## Ti6CuGa2 [P-62m, No. 189], neutral v_{Ti} center (12-fold site), 27-atom host supercell, chemical potentials taken from the elemental phases
GGA-PBEsol results
defect formation energy: 2.41 eV

## Al5As3Sb2 [R3m, No. 160], neutral v_{As} center (site 2 of 3), 40-atom host supercell, chemical potentials taken from the elemental phases
GGA-PBEsol results
defect formation energy: 3.27 eV

## Ag3In [C2/m, No. 12], neutral v_{Ag} center (site 3 of 3), In-rich limit, 32-atom supercell
r²SCAN results
defect formation energy: 0.46 eV

## SnPtGe [F-43m, No. 216], neutral Ge_{Sn} center, 24-atom host supercell, chemical potentials taken from the elemental phases
WC results
remark: doubtful: it includes the strain energy of another functional's geometry
defect formation energy: 0.25 eV